Simulation summary

GdFeTeO$_{6}$ (P$\bar{3}$1c) by r2SCAN+U -> electron mass m* in the basal (ab) plane 11 m_e
Rb$_{2}$MgFeH$_{6}$ (P$\bar{3}$m1) by r2SCAN meta-GGA -> electron mass m* in the basal (ab) plane 2.1 m_e, conduction-band effective mass along c 1.1 m_e